Simulation summary

At the HSE06+rVV10 on r2SCAN+rVV10 geometries level, one manganese atom on an unsupported 1T-HfS2 monolayer with two sulfur vacancies, one on each side, at the closest possible distance (adsorption minimum, periodically repeated 46-atom sheet) shows a highest filled level relative to the vacuum (on the atom's side) of -4.87 eV and a lowest empty level relative to the vacuum (on the atom's side) of -4.59 eV.
According to rev-vdW-DF2, C substituting for one Ru atom at a depth of 4.6 Å in Ru(10-10) (off-site relaxation of C) has a height of C above the clean surface's top atoms of -3.92 Å, a displacement of C from the lattice site of 1.58 Å, a distance from C to the nearest Ru of 1.98 Å, a Bader charge of C of -0.67 e and a largest displacement of a host atom of 0.10 Å.
At the PBEsol ΔSCF on r2SCAN+rVV10 geometries level, a surface Co atom (bonded to H and 9 Co, and to S of the adsorbate; 0.1 Å above the adsorbate-free surface's top heavy atom) beside reacted BuSH (split into C4H9S (on Co) and H (on Co)) on pristine Co(0001) (coverage 1.19 × 10¹⁴ cm⁻²) (remark: its lab check passed, but had no case like this; other products may be lower; about the mean of a spin-split line) shows a core-level Co 2p3/2 binding-energy shift (relative to the substrate's own line) of -0.13 eV.
At the r2SCAN+rVV10 level, SiMe3Cl adsorbed on Si(110), with one H on each top Si atom (adsorbed without dissociation, 0.80/nm²) shows a net Bader charge on the adsorbate of -0.01 e and a vacuum level shift on adsorption of -0.27 eV.
According to r2SCAN ΔSCF on r2SCAN+rVV10 geometries, a surface O atom (bonded to 2 H and Zn; donating 2 H bonds to O; 0.6 Å above the adsorbate-free surface's top heavy atom) beside intact adsorbed MoO2Cl2 on hydroxylated (0001) slab of wurtzite ZnO (bridging OH: 5.6 nm⁻²) (coverage 0.92 × 10¹⁴ cm⁻²) (remark: its lab check passed, but had no case like this; the slab has an unscreened polarization field; partly dissociated, with a bond stretched by over 18%; a bond of the surface opens) has a final-state (screening) part of the O 1s shift (relative to the substrate's own line) of 1.81 eV.
According to LAK on r2SCAN geometries, an O atom (bonded to 3 In and 1 Zn at 1.91 to 2.34 Å) in amorphous In-Zn oxide (In:Zn = 2:1) (defect-free, quenched sample 1) (remark: such values missed their lab check; a learned potential made the glass) has a quadrupole coupling C_Q of ¹⁷O of 1.63 MHz.
At the harmonic transition-state theory on RPBE//rev-vdW-DF2 level, Ti(N(CH3)2)* → Ti* + N(CH3)2* over the N/Ti-terminated TiN (100) surface (remark: an earlier saddle may be higher) shows a log10 of the forward rate constant in s⁻¹ (200 °C) of -0.3, a log10 of the forward rate constant in s⁻¹ (300 °C) of 2.0, a log10 of the forward rate constant in s⁻¹ (400 °C) of 3.6 and a log10 of the backward rate constant in s⁻¹ (300 °C, per site at unit coverages) of 11.3.
According to HSE06+rVV10 on r2SCAN+rVV10 geometries, one Sc atom on free-standing monolayer h-BN with a single N vacancy (remark: not checked against measurements; a trap on the path costs more to leave) has a barrier to pass through the sheet from where it lands (from above) of 2.90 eV and a barrier to pass through the sheet from where it lands (from below) of 2.90 eV.
According to ωB97M-V//PBE0-D3(BJ), gaseous TiF has an energy of the broken-symmetry doublet relative to the quartet of 25.1 kJ/mol.
According to harmonic transition-state theory on optB88-vdW//rev-vdW-DF2, the reaction SiH2F2* → SiHF2* + H* on Si-terminated Mo3Si(110) (remark: the same calculation in rev-vdW-DF2 missed its lab check on barriers; no saddle was found on the path) has a log10 of the forward rate constant in s⁻¹ (200 °C) of 9.4, a log10 of the forward rate constant in s⁻¹ (300 °C) of 10.1, a log10 of the forward rate constant in s⁻¹ (400 °C) of 10.7 and a log10 of the reaction probability per collision from the gas (300 °C) of 0.0.
At the DFT (PBEsol) level, lanthanum-doped wurtzite AlN (8.33% of cation sites) (zero pressure, one Al44La4N48 SQS) (remark: the same calculation in r2SCAN+rVV10 missed its lab check) shows an optical permittivity perpendicular to c of 5.10 and an optical permittivity along c of 5.28.
At the r2SCAN-D4//ωB97X-D3(BJ) level, the H⁻ + GaF⁺ ion-pair channel of gas-phase GaHF under electron impact (remark: not checked against measurements) shows a thermochemical threshold energy at 0 K of 10.81 eV.
At the RPBE//r2SCAN+rVV10 level, the etch step *NbF3 + *F → NbF4(g) (the Nb is an adatom, and takes F from the terrace) on Nb(110) with 0.8 F per nm² on its terrace (1.23 nm² cell) (remark: not checked against measurements; a higher saddle may lie on the way) shows an activation barrier of 0.44 eV and a reverse barrier (from the adsorbed products) of 0.01 eV.
At the harmonic transition-state theory on rev-vdW-DF2 level, the reaction Ni(acac)* + O* → Ni(CH3C(O)CHC(CH2)O)* + OH* on Ni(111) (acac: acetylacetonate) (remark: this method missed its lab check on barriers; the barrier may be too low, as DFT didn't follow the whole path) shows a log10 of the forward rate constant in s⁻¹ (200 °C, per site at unit coverages) of 4.2, a log10 of the forward rate constant in s⁻¹ (300 °C, per site at unit coverages) of 5.5, a log10 of the forward rate constant in s⁻¹ (400 °C, per site at unit coverages) of 6.4 and a log10 of the backward rate constant in s⁻¹ (300 °C, per site at unit coverages) of 5.5.
According to harmonic transition-state theory on r2SCAN+rVV10//rev-vdW-DF2, Al(Me-amd)(CH3)2* → Al(CH3)2* + Me-amd* on Al/Ir-terminated IrAl(110) (Me-amd: N,N'-dimethylacetamidinate) (remark: the same calculation in rev-vdW-DF2 missed its lab check on barriers) has a log10 of the forward rate constant in s⁻¹ (200 °C) of 12.5, a log10 of the forward rate constant in s⁻¹ (300 °C) of 12.7, a log10 of the forward rate constant in s⁻¹ (400 °C) of 12.9, a log10 of the backward rate constant in s⁻¹ (300 °C, per site at unit coverages) of 9.9 and a log10 of the reaction probability per collision from the gas (300 °C) of 0.0.
At the ωB97M-V/C-PCM//B3LYP-D4 level, the aqueous cleavage of the Si-O bond of Si(NH2)(OH)2-OSiH3 (a cluster model of silicon oxynitride) by H3PO4 (3 further explicit waters, etchant at 1 mol/L, associative path) (remark: this method missed its lab check; probably overstates the barrier, as another protonated group would leave first) shows a Gibbs energy barrier at 25 °C (largest rise from the reactants or any minimum reached first) of 70.5 kJ/mol and a log10 of the Eyring rate per bond in s⁻¹ (25 °C, 1 mol/L of etchant) of 0.4.
According to ωB97M-V//ωB97X-D3(BJ), the O-atom transfer CuCl(g) + N2O(g) → CuOCl(g) + N2(g) (remark: this method missed its lab check on transition metals' reaction enthalpies) has a reaction enthalpy at 298 K of -24.7 kJ/mol, a Gibbs energy of reaction at 100 °C and 1 bar of -29.8 kJ/mol, a Gibbs energy of reaction at 200 °C and 1 bar of -31.2 kJ/mol, a Gibbs energy of reaction at 300 °C and 1 bar of -32.7 kJ/mol and a Gibbs energy of reaction at 400 °C and 1 bar of -34.2 kJ/mol.
According to LAK on r2SCAN geometries, In2O3 (Ia-3) with La on 6.25% of the In sites (1.9×10²¹ cm⁻³) (periodic array of neutral dopants, site beside 6 O, at the undoped r2SCAN lattice, site symmetry 2, no spin-orbit coupling) (remark: not checked against measurements; another form is close in energy, and other methods may prefer it) has a band velocity relative to the undoped band's (corrected for the array's band folding, conduction band, at the level that one electron per dopant would reach) of 1, a spectral weight kept by the unfolded band (conduction band, at the level that one electron per dopant would reach) of 92 %, a share of the band on La (conduction band, at the level that one electron per dopant would reach) of 0.9 % and a share of the band on the replaced atom before doping (conduction band, at the level that one electron per dopant would reach) of 3.4 %.
At the PBE0-D3(BJ)//ωB97X-D3(BJ) level, the gas-phase dissociative electron attachment e⁻ + EtPO3H2 → CH3CH2P(O)OH + OH⁻ (parent molecule: ethylphosphonic acid) (remark: not checked against measurements) shows a thermochemical threshold energy at 0 K of 3.35 eV.
According to detailed balance with unit sticking on optB88-vdW//rev-vdW-DF2, EtCpH adsorbed on Co/Si-terminated CoSi2(110) (EtCpH: 1-ethylcyclopentadiene) (remark: the same calculation in rev-vdW-DF2 missed its lab check on binding energies) has a log10 of the desorption rate constant in s⁻¹ (200 °C) of 3.2, a log10 of the desorption rate constant in s⁻¹ (300 °C) of 6.1 and a log10 of the desorption rate constant in s⁻¹ (400 °C) of 8.2.
According to rev-vdW-DF2//r2SCAN+rVV10, the removal of one surface atom as SCl2(g) on single layer of MoS2 in which 8.6 S per nm² have been exchanged for Cl (1.40 nm² surface cell) (remark: not checked against measurements; a rebuilt layer, which a real surface needn't reach; an upper bound) has a removal energy (at the easiest site found, with any ligands taken from the surface) of 7.35 eV.
At the transition-state theory on r2SCAN+rVV10 level, the reaction MoF6 → MoF5* + F* on (110)-oriented W with a (2×1) superstructure of O in threefold hollows (one O per two surface W atoms) (1.13 nm² supercell, gas pressure 10 Pa) (remark: this method missed its lab check on sticking probabilities; other bonds change too) shows a log10 of the reverse rate constant in s⁻¹ (250 °C) of 9.9.
According to r2SCAN+rVV10, the reaction O(surface) + 2 HF(g) → 2 F(surface) + H2O(g) on F-substituted α-quartz SiO2(0001) (3.5 O nm⁻² removed from the clean siloxane surface, 2 F added per O removed) (1.44 nm² surface cell) (remark: not checked against measurements; a rebuilt layer, which a real surface needn't reach) has a mean reaction energy (from zero up to this coverage) of -1.64 eV and a mean reaction energy (from 2.8 per nm² up to this coverage) of -2.77 eV.
According to transition-state theory on optB88-vdW//r2SCAN+rVV10, tetrakis(dimethylamido)hafnium adsorbed on a full inhibitor layer of butanethiol (bound by BuSH → C4H9S* + ½ H2; 5.6 per nm²) on bare Cu(110) (1.08 nm² cell, gas at 10 Pa) (remark: not checked against measurements; with estimated vibrations) has a log10 of the equilibrium fractional coverage by the intact molecule, ignoring reactions (250 °C) of -8.6.